Simulation summary

We ran RPBE on r²SCAN geometries on Ge migration by the vacancy mechanism in VN (space group P-6m2) (on N's site, paired with a vacancy of N) (remark: the same calculation in r2SCAN missed its lab check; a structure wasn't relaxed in its final electronic state) and found that its diffusion activation energy at constant vacancy concentration is 2.91 eV.

We ran harmonic transition-state theory on RPBE//rev-vdW-DF2 on Si3H8* → SiH3SiHSiH3* + H* on Si-terminated CoSi2(111) with 4.0 Cp nm⁻² preadsorbed (1.49 nm² cell) (remark: the layer has a lower arrangement that the search missed; the barrier may be too high, as the path starts above the reactants' lowest state) and found that its log10 of the reactive uptake coefficient at 300 °C, excluding site blocking by the layer is -26.0.

We ran PBEsol at r²SCAN's lattice on As on B's site next to interstitial H in cubic BAs (space group F-43m) (charge 0, C3v symmetry) and found that its defect bond length d_H-As from a single-k-point calculation in the 64-site supercell is 1.626 Å.

We ran rev-vdW-DF2//r²SCAN+rVV10 on the etch step *ZnF2 + *O + HF(g) + H2O(g) → *ZnF2-F + *O-H + H2O(g), where F is shared with Zn and Zn (HF splitting its H-F bond over ZnF2 and O, with H2O as the proton's relay) on fluorinated wurtzite ZnO(0001), with 5.6 bridging F per nm² (1.08 nm² cell) (remark: not checked against measurements; a higher saddle may lie on the way; the barrier may be largely the molecule's release from another site; the polar slab has an unscreened field) and found that its activation barrier relative to the adsorbed state is 1.25 eV and its transition-state energy relative to the separated reactants is -0.65 eV.

We ran LAK on r²SCAN geometries on an O atom (bonded to 4 In; 2.76 Å from the defect) at interstitial H (charge -1; as H on metal; nearest metals Zn at 1.7 Å, In at 2.0 Å, Zn at 2.5 Å, In at 3.1 Å and In at 3.3 Å) in amorphous In-Zn oxide (In:Zn = 2:1) (remark: such values missed their lab check; a learned potential made the glass; usually not the lowest form at this charge; includes a lasting rearrangement of the glass) and found that its ¹⁷O quadrupole coupling constant (C_Q) is 1.96 MHz.

When the point defect Cr_Ti in anatase (titanium dioxide) (charge 0, spin 1, about C2v symmetry, nucleus: Ti with 6 O at 1.94 to 1.98 Å, 3.75 Å from the atom with the most spin, mean of 2 alike) is calculated with r²SCAN on HSE06 geometries (remark: not checked against measurements), the C_Q(⁴⁷Ti) is 9.21 MHz.

We ran DFT-HSE06 on the Ge_Si-H_i associate in beta-silicon nitride (space group P6_3/m) (net spin 0 μB at charge +1 and 1 μB at charge 0) (remark: it has rearranged away from the named sites; one charge is never the lowest (negative U)) and found that its ΔQ (+1/0) is 11.55 amu^½ Å and its largest single-atom relaxation between charge states +1 and 0 is 1.45 Å.

We ran r²SCAN ΔSCF on HSE06 geometries on an O atom (bonded to 4 Ga at 1.97 to 2.19 Å; 0.1 Å from the defect's centre; 1.5 Å into the GaN from the interface at the Ga face (0001) of GaN) at an N vacancy (charge +1; 1.5 Å into the GaN from the interface at the Ga face (0001) of GaN) in a stack of Al2O3/GaN(0001) (remark: atoms' shifts narrowly missed their lab check; one small model of the interface; the glass has partly ordered; includes a wider rearrangement of the stack; atoms move off their sites) and found that its O 1s core-level shift (CLS) referenced to the same atom in the defect-free cell is 0.39 eV.

When a Zn atom (bonded to 4 O; to 5 O without the defect; 3.29 Å from the defect) at an O vacancy holding one H (charge +1; as H on metal; the missing O was bonded to 2 Ga and 1 Zn; nearest metals Ga at 1.8 Å, Zn at 2.0 Å, Ga at 2.8 Å, Zn at 3.3 Å and Ga at 3.5 Å) in amorphous indium gallium zinc oxide with an atomic ratio of In:Ga:Zn = 1:3:2 is calculated with DFT-r2SCAN (remark: not checked against measurements; a learned potential made the glass; includes a lasting rearrangement of the glass; without the cell's charged background, about 0.2 eV higher per unit of positive charge; with the core hole its sign may differ), the initial-state contribution to the Zn 1s binding energy shift from the average over Zn atoms in the defect-free film is 0.50 eV and the change in the atom's initial-state Zn 1s binding energy on introducing the defect is 0.43 eV.

When the reaction Zr* + 4 F* + 4 H2O(g) → Zr vacancy + Zr(OH)4(g) + 4 HF(g) at a top Zr atom (originally bonded to 6 F) on β-ZrF4(100) (1.54 nm² cell) is calculated with HSE06-D3(BJ)//r²SCAN+rVV10 (remark: r2SCAN+rVV10 missed its lab check on which materials etch), the overall ΔE per removed atom is 5.33 eV.

When the reaction Ru(Me-amd)2(CO)2* → Ru(CH3NC(CH3)NCH2)(Me-amd)(CO)2* + H* on Ru(10-15) precovered with 11.8 H per nm² (1.69 nm² cell, Me-amd: N,N'-dimethylacetamidinate) is calculated with RPBE//rev-vdW-DF2 (remark: an adsorbed state may be short-lived), the reaction barrier measured from the adsorbed reactant is 0.96 eV.

When the adsorbed product of the step TiCl4 → TiCl3* + Cl* on InP(110) (clean surface) (coverage 0.68 per nm²) is calculated with r²SCAN on r²SCAN+rVV10 geometries (remark: the product may have lower forms), the change in vacuum level on adsorption (after minus before) is 0.27 eV.